Calculated properties

Within DFT-r2SCAN, Pt6Te7I (Pm, monoclinic) (middle pair) is found to have an average DOS within approximately ±0.4 eV of the Fermi level of 0.399 states/eV per atom and a pair binding energy (negative = bound) of 0.001 eV.

Within DFT-HSE06, a Br_Te center (next to 3 Hf) in a sheet of Hf3SnSe6Te2 (site fraction 1/6) is found to have an average DOS within approximately ±0.4 eV of the Fermi level of 0.103 states/eV per atom.

An Ag_In center (site 2 of 3) in ordered CuIn1.5Ga0.5 (P-4m2, tetragonal) (site fraction 1/12) was studied in DFT-r2SCAN, where its average DOS within approximately ±0.4 eV of the Fermi level equals 0.318 states/eV per atom.

A Cu_Co center in Mo2Rh3Co3 intermetallic (P-6m2, hexagonal) (site fraction 1/9) was studied in DFT-HSE06, where its average DOS within approximately ±0.4 eV of the Fermi level equals 0.429 states/eV per atom, its spin polarisation of the electronic states near the Fermi level equals 3.66 %, its net spin magnetization integrated over the cell equals 13.23 Bohr magnetons and its largest local magnetic moment (spin contribution) equals 2.141 Bohr magnetons.

Within DFT-PBEsol, a Ti_V^{0} center (site 2 of 2) in titanium vanadium molybdenum nitride (TiV2MoN4) (P3m1, trigonal) (calculated in a cell of 32 atoms) is found to have an average DOS within approximately ±0.4 eV of the Fermi level of 0.430 states/eV per atom.

Sn substituting for Ru in BiRuF6 (R-3) (1 in 4) was studied in DFT-PBEsol, where its average DOS within approximately ±0.4 eV of the Fermi level equals 0.493 states/eV per atom, its spin polarisation of the electronic states near the Fermi level equals -57.55 %, its net spin magnetization integrated over the cell equals 2.09 Bohr magnetons and its largest local magnetic moment (spin contribution) equals 0.502 Bohr magnetons.

A Pb_In center in MnRh2In intermetallic (Fm-3m, cubic) (site fraction 1/8) was studied in DFT-HSE06 (remark: not the ground state), where its average DOS within approximately ±0.4 eV of the Fermi level equals 0.224 states/eV per atom, its spin polarisation of the electronic states near the Fermi level equals -14.17 % and its largest local magnetic moment (spin contribution) equals 4.345 Bohr magnetons.

Within DFT-HSE06, a V_Ta^{0} center (next to 4 Ta and 4 W) in Ta3W intermetallic (P4/mmm, tetragonal) (calculated in a cell of 32 atoms) (remark: doubtful: the average over energy may be far from the value at the Fermi level itself, and can even change the other way) is found to have an average DOS within approximately ±0.4 eV of the Fermi level of 0.802 states/eV per atom.

A P_Ti center in calcium titanium oxide (CaTi2O4) (Cmcm, orthorhombic) (x_P = 8.33%) was studied in DFT-r2SCAN, where its average DOS within approximately ±0.4 eV of the Fermi level equals 0.430 states/eV per atom.

Within DFT-r2SCAN, Sc3CuZn3Si2 (P-62m) is found to have an average DOS within approximately ±0.4 eV of the Fermi level of 0.288 states/eV per atom.

Within DFT-HSE06, Pd substituting for Ru in RuO2 (P42/mnm) (1 in 8) is found to have an average DOS within approximately ±0.4 eV of the Fermi level of 0.215 states/eV per atom.

Within DFT-PBEsol, a Hf_Nb center in C14 NbCo2 (P63/mmc, hexagonal) (site fraction 1/12) is found to have an average DOS within approximately ±0.4 eV of the Fermi level of 1.443 states/eV per atom, a spin polarisation of the electronic states near the Fermi level of -6.88 %, a net spin magnetization integrated over the cell of 9.443 Bohr magnetons and a largest local magnetic moment (spin contribution) of 0.611 Bohr magnetons.